ZrWTe₈ (P422), under biaxial strain of +1% in the (110) plane by GGA-PBE -> calculated band gap 0.0 eV